Calculated properties

MS0 gives a magnesium dopant on a zinc site (Mg(Zn)) in ordered Cd0.25Hg0.25Zn0.5Te (Pmm2) (1 in every 8 substituted) (remark: doubtful: it includes the strain energy of another functional's geometry) an energy of substitution of -1.05 eV.
DFT-r2SCAN gives a tellurium dopant on a cadmium site (Te(Cd)) in chalcopyrite cadmium germanium diarsenide (1 in every 8 substituted) an energy of substitution of 2.15 eV.
DFT-PBEsol predicts that a (001) slab of TiTa2Ge3Si3 (C2) (20.0 Å thin film) has a work function Φ of 4.26 eV.
DFT-PBEsol predicts that Sc6Te3S2 (C2) has a heat of formation of -1.31 eV/atom.
DFT-r2SCAN predicts that SrNiSi2 (R-3m) has an average DOS within approximately ±0.2 eV of the Fermi level of 0.295 states/eV per atom and an average Fermi velocity of 6.594 10⁵ m/s.
r²SCAN+SOC predicts that Au substituting for Pt (site 2 of 2) in PtSi3As2 (P1) (1 in 6) (remark: doubtful: it includes the strain energy of another functional's geometry) has an energy of substitution of 2.24 eV.
DFT-PBEsol predicts that Mn2CrCo6Ge3 (C2/m) has a magnetization M of 1.17 μB/atom.
r²SCAN+D3(BJ)-ATM predicts that a titanium dopant on a zinc site (Ti(Zn)) in stannite Cu2ZnSiTe4 (I-42m) (1 in every 5 substituted) has an energy of substitution of 0.21 eV.
DFT-r2SCAN gives a lithium dopant on a silver site (Li(Ag)) in NbPd9Ag2 (P4/mmm) (1 in every 4 substituted) an average DOS within approximately ±0.4 eV of the Fermi level of 0.755 states/eV per atom.
HSEsol gives a vanadium dopant on a zirconium site in AlB2-type zirconium boride (1 in every 8 substituted) an average DOS within approximately ±0.4 eV of the Fermi level of 0.140 states/eV per atom.
r²SCAN+rVV10 gives a (100) slab of ordered PbSe0.4Te0.6 (Immm) (6.7 Å thin film) (remark: doubtful: the cells may differ in a second way, such as a distortion that only some of them made, so their differences needn't come from the stated change) a CBM depth below vacuum of 4.20 eV.
DFT-r2SCAN gives a (100) slab of ZrNiCuSi2 (I-4m2) (5.6 Å thin film) a ⟨d_NN⟩ of 2.371 Å, an extent of the slab's atomic coordinates along the surface normal of 4.143 Å and a shortest interatomic distance of 2.227 Å.
SevenNet-0 (machine-learned potential) gives Pb substituting for In in CaLaZnIn (F-43m) (1 in 8) an energy of substitution of -0.37 eV.
DFT-HSE06 predicts that a (110) slab of Sc4PS4 (I4/m) (5.8 Å thin film) has an average DOS within approximately ±0.2 eV of the Fermi level of 0.412 states/eV per atom.
HSE12 predicts that KBiSTe (R3m) has a computed bandgap energy of 2.21 eV.
DFT (LDA) gives a neutral vacancy on the hydrogen sublattice (V(H)) (next to 6 H and 3 Lu) in hexagonal lutetium(III) hydride (24-atom simulation cell) (remark: doubtful) a total spin moment m_s of the cell of 0.119 Bohr magnetons and a largest atomic spin magnetic moment of 0.019 Bohr magnetons.